r²SCAN predicts that antiperovskite Mg3NAs has a ΔHf of -0.92 eV atom⁻¹.

GGA-PBEsol gives BaPtGa3 (space group I4mm) a single-crystal elastic constant C33 of 116.6 GPa, a single-crystal elastic constant C44 of 37.47 GPa, a νH of 0.312, a longitudinal sound velocity vl (polycrystalline) of 3.665 km s⁻¹, a transverse elastic wave velocity in the polycrystal of 1.916 km s⁻¹ and an elastic-constant Debye temperature TD of 230.3 K.

In experiments on Ga0.2Al0.8Sb (alloy, F-43m), the band gap is 1.49 eV (300 K, cast ingot, p-type 8.6e17 to 2.8e18 cm-3, optical). HSEsol predicts that ordered Ga0.2Al0.8Sb (space group I-4) has a calculated E_gap of 1.63 eV.

r²SCAN gives CaZrTi2O7 (space group C2) a unit cell dimension a of 6.693 Å, a cell length b of 9.113 Å, a c of 5.162 Å, a calculated density of 3.640 g/cm3, an average nearest-neighbor distance of 1.886 Å and a lattice parameter β (conventional cell) of 100.7 deg.